Simulation summary

Rh (space group Fm-3m), free-standing 3.04 nm thick (100) film, 16 atomic layers / DFT (r2SCAN) / DOS at E$_{F}$: 1.29 states/(eV atom)
Mg in place of one Cu atom in the top plane of the Cu(100) surface / r2SCAN+rVV10 on rescaled rev-vdW-DF2 geometries (remark: the same calculation in rev-vdW-DF2 missed its lab check on pure metals) / substitutional energy of Mg at the Cu site (μ_Mg and μ_Cu from the pure solids): -0.73 eV / segregation energy relative to the equivalent site 5.4 Å below the surface (negative if this site is favored): -0.79 eV
amorphous HfO$_{2}$ surface bearing 6.7 OH groups per nm², reaction RuCp2 → Ru(C5H5)* + C5H5* (RuCp2 = bis(cyclopentadienyl)ruthenium), 1.19 nm² cell / HSE06-D3(BJ)//r2SCAN+rVV10 (remark: r2SCAN+rVV10 missed its lab check on barriers; a higher saddle may lie on the way; a lower path may exist; crowded by its periodic images; one patch of a glass that a learned potential made; the saddle covers only part of the step; the saddle may be that of another motion) / E$_{a}$ from the adsorbed state: 2.80 eV / apparent activation energy relative to the separated reactants: 1.55 eV
CsCl-type IrAl(110) under a thin melt-quenched SiO2 layer deposited with about 4 extra O atoms per nm², layer of 41 atoms per nm², mean of 2 samples, 101 Å² surface cell / r2SCAN + Boltzmann transport (remark: this method missed its lab check on pure metals; a learned potential made the layer; a wider cell would probably scatter more) / degree of diffuse electron scattering, 1 - p (0 when purely specular): 0.486 / Δρ·d per surface, thick-film limit, averaged over current directions: 21.10 μΩ cm nm / (ρ$_{film}$ − ρ$_{0}$)·t/2 for a thick film with two identical surfaces, j ∥ [001]: 16.52 μΩ cm nm / (ρ$_{film}$ − ρ$_{0}$)·t/2 for a thick film with two identical surfaces, j ∥ [1$\bar{1}$0]: 25.52 μΩ cm nm
the reaction CH3CH2C(O)CCHCHCH* → CH3CH2C(O)CCHCHC* + H* on Co(0001) / r2SCAN+rVV10//rev-vdW-DF2 (remark: not checked against measurements; its magnetic state may differ from rev-vdW-DF2's) / reaction energy at infinite separation of the adsorbed species: -0.05 eV
AlCl3 on Ru(0001) / r2SCAN+rVV10//rev-vdW-DF2 (remark: the same calculation in rev-vdW-DF2 missed its lab check; some starts fell apart, so it may be short-lived) / chemisorption or physisorption energy (negative if bound): -2.68 eV / ΔE$_{f}$ (vs. Al(s), HCl(g), H$_{2}$(g)): -5.80 eV
rearranged OH-terminated amorphous SiO$_{2}$ with 0.7 OH/nm² replaced by F, reaction OH(surface) + HF(g) → F(surface) + H2O(g), 1.45 nm² cell / RPBE//r2SCAN+rVV10 (remark: not checked against measurements; one patch of a glass that a learned potential made) / integral reaction energy at this coverage, averaged from zero coverage: -0.40 eV
a-InGaZnO (In:Ga:Zn = 4:2:3), O atom (bonded to 2 In and 2 Zn; 3.70 Å from the defect) at an O vacancy holding two H (charge 0; as two H on metals; the missing O was bonded to 3 In and 1 Zn; nearest metals Zn at 2.1 Å, In at 2.2 Å, In at 2.3 Å, In at 2.5 Å and Zn at 3.1 Å) / HSE06 on r2SCAN geometries (remark: such values missed their lab check; a learned potential made the glass) / C_Q(¹⁷O): 3.40 MHz
low-density amorphous InGaZnO$_{4}$ (4.75 g/cm³), O atom (bonded to 1 In, 1 Ga and 1 Zn; 3.34 Å from the defect) at interstitial H (charge +1; as a hydroxyl; nearest metals Zn at 2.6 Å, Zn at 2.6 Å and In at 3.1 Å) / LAK on r2SCAN geometries (remark: such values missed their lab check; a learned potential made the glass) / C_Q(¹⁷O): 3.83 MHz
Mg$_{2}$Rh (space group I4/mmm) / PBEsol + Boltzmann transport (remark: the same calculation in r2SCAN missed its lab check) / phonon-limited electrical resistivity along a at 673 K: 16.5 μΩ·cm / electrical resistivity due to phonon scattering at 673 K, current along c: 12.2 μΩ·cm / directionally averaged electron-phonon resistivity at 673 K: 14.8 μΩ·cm
gas-phase reaction In(iPr)Cl2 → InCl2 + iPr / a collision-limit estimate on ωB97M(2)//PBE0-D3(BJ) (remark: not checked against measurements) / common logarithm of an upper bound on the high-pressure-limit rate constant in s⁻¹ at 200 °C: -6.5 / common logarithm of an upper bound on the high-pressure-limit rate constant in s⁻¹ at 300 °C: -1.9 / common logarithm of an upper bound on the high-pressure-limit rate constant in s⁻¹ at 400 °C: 1.3
wurtzite AlN, interstitial He, in the lowest form on its migration path / DFT (r2SCAN) (remark: not checked against measurements) / algebraically smallest eigenvalue of P$_{ij}$, the elastic dipole tensor, in the 0 charge state (positive if the crystal expands): 3.6 eV / P$_{2}$ (q = 0), elastic dipole tensor eigenvalue with P$_{1}$ ≤ P$_{2}$ ≤ P$_{3}$ (positive for expansion): 4.4 eV / maximum eigenvalue of the elastic dipole tensor P$_{ij}$ for q = 0 (positive = expansive): 4.4 eV